Calculated properties

With RPBE on rescaled r²SCAN geometries, we obtain for a free-standing 0.63 nm diameter [100] nanowire of Pt2Si (I4/mmm) (8 atoms per repeat, as Pt5Si3) (remark: this method missed its lab check on elements' work functions; partly reconstructed from the ideal cut; counted from a Fermi level inside its gap) a work function Φ of 4.98 eV.
Calculations on a Si atom (bonded to 1 H at 1.47 Å and 3 O at 1.63 to 1.65 Å; 1.6 Å from the defect's centre; 2.6 Å into the amorphous SiO2 from the interface) at an O dangling bond (backed by one Si) (charge 0; spin moment 1 μB; 4.2 Å into the amorphous SiO2 from the interface) in a stack of SiO2/Si(111) with HSE06 (remark: one small model of the interface; atoms move off their sites; the defect has rebonded away from its first site) yield a net charge on Si from ground-state IAO population analysis of 1.58 e.
With PBEsol, we obtain for perovskite-type BaTiO3 in which strontium replaces 1 of the barium atoms and hafnium replaces 1 of the titanium atoms in 8 formula units (monodomain at 0 K and constant strain, one unstressed quasi-random configuration, SG R3m, pseudocubic lattice parameters a ≤ b ≤ c) (remark: the same calculation in r2SCAN+rVV10 missed its lab check; the cell is polar, so this may be a frozen ferroelectric's response) a smallest principal static dielectric constant εs,min of 34.7, a middle principal value of the diagonalised static permittivity tensor of 55.0 and a static dielectric constant εs (largest principal component) of 55.0.
Calculations on the Hg_{Si} defect in 4H-SiC (4H polytype, charge 0, spin 1, on the hexagonal site of Si, about Cs symmetry, nucleus: Si with 4 C at 1.86 to 1.89 Å, 3.8 Å from the atom with the most spin, mean of 2 alike) with DD-PBE0 on HSE06 geometries yield a Voronoi spin population of the atom of 0.012 electrons.
With r²SCAN, we obtain for PtAl2 (Fm-3m) (fluorite-type structure, under a constant hydrostatic pressure of 4 GPa, in shear on (001) along [110], other stresses relaxed, stress and strain counted from the hydrostatic state) a strain enthalpy at 1.4% shear strain of 0.5 meV per atom, a strain enthalpy at 3.5% shear strain of 3.2 meV per atom and a strain enthalpy at 7% shear strain of 12.5 meV per atom.
Calculations on the gas-phase dissociation Si(OMe)3(acac) → Si(OMe)3 + acac (acac: acetylacetonato) with r²SCAN-D4//ωB97X-D3(BJ) (remark: not checked against measurements) yield a 0 K bond dissociation energy of 4.20 eV.
With transition-state theory on HSE06-D3(BJ)//r²SCAN+rVV10, we obtain for the reaction O-H* + SiMe4 → O-SiMe3* + CH4 (first ligand exchange) on α-cristobalite SiO2(101) with 4.9 single silanols per nm² (1.63 nm² cell) (remark: r2SCAN+rVV10 missed its lab check on barriers) a lg(r/s⁻¹) per vacant site for reaction from the gas phase at 100 °C and 1 Torr of -18.7, a lg(r/s⁻¹) per vacant site for reaction from the gas phase at 200 °C and 1 Torr of -14.5, a lg(r/s⁻¹) per vacant site for reaction from the gas phase at 300 °C and 1 Torr of -11.8, a lg(r/s⁻¹) per vacant site for reaction from the gas phase at 400 °C and 1 Torr of -9.9, a lg(k/s⁻¹) for passage over the barrier from the adsorbed state at 100 °C of -14.1 and a lg(k/s⁻¹) for passage over the barrier from the adsorbed state at 200 °C of -8.8.
With LC-ωPBE-D3(BJ)/SMD//B3LYP-D4, we obtain for the oxidation by HO2⁻(aq) of the Si-C bond of the Si(OH)F2-CH3 cluster, a model of low-k organosilicate (3 additional explicit water molecules, 1 M etchant, stepwise oxidation) (remark: this method missed its lab check) an effective activation Gibbs energy at 25 °C (maximum rise above the lowest preceding minimum, reactants included) of 143.8 kJ mol⁻¹ and a log10 of the Eyring rate constant per bond (s⁻¹) at 25 °C and 1 M etchant of -12.4.
Calculations on GaAlAs2 (P-4m2) containing 1.4×10²¹ Se atoms/cm³ in place of 6.25% of the As atoms (ordered alloy, neutral dopants in a periodic supercell, undoped r2SCAN lattice parameters, without SOC) with HSE06 on r²SCAN geometries (remark: not checked against measurements; the sampled k-points may miss some valleys) yield an electron Fermi energy referenced to the conduction band edge of 0.494 eV.
Calculations on the gas-phase silylation MnCp2 + SiH4 → Mn(SiH3)Cp + CpH with ωB97M-V//ωB97X-D3(BJ) yield a ratio of the Eckart tunneling-corrected to the uncorrected rate constant for the highest TS at 100 °C of 4, a ratio of the Eckart tunneling-corrected to the uncorrected rate constant for the highest TS at 200 °C of 2.3, a ratio of the Eckart tunneling-corrected to the uncorrected rate constant for the highest TS at 300 °C of 1.7 and a ratio of the Eckart tunneling-corrected to the uncorrected rate constant for the highest TS at 400 °C of 1.5.
With LDA, we obtain for Pb-doped Sr4Ti3O10 (Ruddlesden-Popper phase, 4 Sr replaced per 2 formula units) (most stable configuration found, fully relaxed (zero stress), space group P1, RP cell axes ordered a ≤ b, single domain, clamped, 0 K) (remark: the same calculation in r2SCAN+rVV10 missed its lab check; the cell is polar, so this may be a frozen ferroelectric's response) a ⟨εs⟩ of 130, a static relative permittivity along the a axis of 139, a static dielectric tensor component εbb of 88.0 and a static permittivity parallel to the c axis of 162.
With r²SCAN, we obtain for an O atom (bonded to 3 Ga; 3.28 Å from the defect) at interstitial H (charge +1; as a hydroxyl; nearest metals Ga at 2.5 Å, Ga at 2.6 Å, In at 2.7 Å, Ga at 3.2 Å and Ga at 3.4 Å) in amorphous In-Ga-O with In:Ga = 1:5 (remark: not checked against measurements; a learned potential made the glass; includes a lasting rearrangement of the glass; without the cell's charged background, about 0.2 eV higher per unit of positive charge; with the core hole its sign may differ) an initial-state O 1s core-level binding energy shift relative to the O average in the defect-free film of -0.22 eV and a change in the atom's initial-state O 1s binding energy on introducing the defect of -0.16 eV.
With r²SCAN, we obtain for the Y_{Ga} defect in GaAs (ground-state structure at each charge state q) a one third of the trace of the isotropic elastic dipole tensor, Tr(P)/3, in the 0 charge state (positive if the defect expands the lattice) of 9.5 eV.
With harmonic transition-state theory on optB88-vdW//rev-vdW-DF2, we obtain for the reaction Ni(dmap)2* → Ni(dmap)* + dmap* on Al/Ni-terminated NiAl(110) precovered with 1.2 dmap per nm² (1.64 nm² cell, dmap: 1-dimethylamino-2-propoxide) (remark: the same calculation in rev-vdW-DF2 missed its lab check on clean surfaces' barriers; the layer has a lower arrangement that the search missed; the search may have missed a lower arrangement of the layer; may be too fast, as any rise to the separated fragments isn't counted; DFT didn't follow the whole path) a log10(kf/s⁻¹) at 200 °C of 11.7, a log10(kf/s⁻¹) at 300 °C of 12.1 and a log10(kf/s⁻¹) at 400 °C of 12.3.
Calculations on an MFM capacitor at V = 0 (film: Pca21 Hf0.5Zr0.5O2 (001), both electrodes: TiB2 (0001) with Ti termination) (8 cation planes thick, ordered alloy, AlB2-type TiB2 strained to fit the film, abrupt single-domain model, polarization counted from cubic fluorite, polarized from bottom to top, with one O moved from the film's outermost layer into the electrode at the bottom interface, one per 79 Å², neutral cell) with r²SCAN+rVV10 (remark: not checked against measurements) yield a relaxed d_min(vac–Zr) of 2.08 Å, a relaxed d_min(vac–Ti) of 2.11 Å, a relaxed d_min(vac–O) of 2.62 Å, a relaxed d_min(vac–B) of 2.68 Å, an equilibrium distance from the moved O to the nearest Ti of 1.91 Å and an equilibrium distance from the moved O to the nearest B of 1.43 Å.
Calculations on the intermediate in the aqueous cleavage of the Si-O bond of Si(CH2OH)(OH)2-OSiH3 (a cluster model of a low-k film or a silane's monolayer) by water (helped by H3PO4) (3 further explicit waters, etchant at 1 mol/L, associative path; at this point: adduct) with ωB97M-V/SMD//B3LYP-D4 yield a WBI(Si–O_leaving) of 0.50, an IAO net charge q(Si) of the central atom of 1.75 e and an intrinsic atomic orbital (IAO) charge of the departing oxygen of -1.01 e.
With HSE06 on r²SCAN geometries, we obtain for an O atom (bonded to 4 In; 2.75 Å from the defect) at interstitial H (charge -1; as a hydroxyl; nearest metals Zn at 2.5 Å, In at 2.5 Å, In at 2.7 Å, In at 2.8 Å and In at 3.0 Å) in a-InGaZnO (In:Ga:Zn = 4:1:1) (remark: such values missed their lab check; a learned potential made the glass; metals trap two of the electrons, and in HSE06 such forms are almost never as stable as charge +1; includes a lasting rearrangement of the glass) a ¹⁷O NMR quadrupolar coupling parameter C_Q of -1.65 MHz.
With r²SCAN-D4/SMD//B3LYP-D4, we obtain for the Si-Si bond-breaking attack of OH⁻(aq) on the SiH2(SiH3)-SiH3 cluster model of silicon (4 added explicit waters, c(etchant) = 1 mol/L, along the associative path) (remark: this method missed its lab check) a free energy of the product complex with respect to the isolated reactants at 25 °C of -64.4 kJ mol⁻¹.
With LAK on r²SCAN geometries, we obtain for an O atom (bonded to 1 Ga and 2 Zn; to 2 Ga and 2 Zn without the defect; 2.26 Å from the defect) at an O vacancy holding one H (charge +1; as H on metal; the missing O was bonded to 1 Ga and 3 Zn; nearest metals Zn at 1.9 Å, Ga at 2.0 Å, Zn at 2.0 Å, Zn at 2.4 Å and Zn at 3.1 Å) in amorphous Ga-Zn-O with Ga:Zn = 1:5 (remark: such values missed their lab check; a learned potential made the glass) a ¹⁷O NMR quadrupolar coupling parameter C_Q of 3.55 MHz.
With r²SCAN+rVV10, we obtain for the reaction Si-O + NH3 → Si-NH2 + H-O of one molecule with one Si-O bond in Hf2Si2O5N2 in the amorphous state (at one 1.61 Å bond picked for a low product, with the attacked Si bonded to 3 O and 1 N, and the leaving O to 1 Si and 1 Hf at an angle of 97° to the bond) (remark: this method missed its lab check on reaction energies; a learned potential made the glass; other bonds change too; the search is unsure in glasses with a metal) a G(products) − G(reactants) at 25 °C with each gas at 1 bar of 0.32 eV, a G(products) − G(reactants) at 400 °C with each gas at 1 bar of 0.99 eV and a G(products) − G(reactants) at 900 °C with each gas at 1 bar of 1.85 eV.
Calculations on an O atom (neighbours Zn at 1.94 Å (which has 3 O), Zn at 2.01 Å (4 O), Zn at 2.02 Å (4 O), Zn at 2.15 Å (4 O); 1.52 Å from the defect) at an O vacancy (charge +2; the missing O was bonded to 4 Zn; nearest metals Zn at 1.8 Å, Zn at 1.9 Å, Zn at 2.0 Å, Zn at 2.1 Å and Zn at 3.0 Å) in amorphous In-Zn-O with In:Zn = 1:3 with r²SCAN (remark: not checked against measurements; a learned potential made the glass; without the cell's charged background, about 0.2 eV higher per unit of positive charge; with the core hole its sign may differ) yield an initial-state O 1s core-level binding energy shift relative to the O average in the defect-free film of 0.69 eV and a change in the atom's initial-state O 1s binding energy on introducing the defect of 1.17 eV.
Calculations on interstitial Ta in wurtzite GaN (P63mc) (charge +3, no free-carrier scattering, averaged over directions) with r²SCAN + T-matrix and Boltzmann transport (remark: this method missed its lab check on dopants that give free carriers; the defect's scattering is probably a little low) yield a number density of defects degrading the 300 K lattice thermal conductivity by 10% of 1.1e+18 cm^-3 and a number density of defects degrading the 300 K lattice thermal conductivity by 50% of 1.7e+19 cm^-3.
With B2GP-PLYP-D3(BJ)//ωB97X-D3(BJ), we obtain for gaseous SiCpH2 (name: (cyclopentadienyl)dihydridosilicon) (remark: not checked against measurements) an adiabatic electron affinity (EA_a) of 1.53 eV and a negative-ion vertical detachment energy of 2.25 eV.
With ωB97X-D3(BJ), we obtain for the product complex of the gas-phase protolysis Sc(Me-amd)3 + HCl → Sc(Me-amd)2Cl + HMe-amd (singlet; HMe-amd: N,N'-dimethylacetamidine, Me-amd: N,N'-dimethylacetamidinate) a hydrogen–nitrogen distance for the bond that the reaction forms of 1.02 Å and a MBO of the H–N bond that forms in the reaction of 0.91.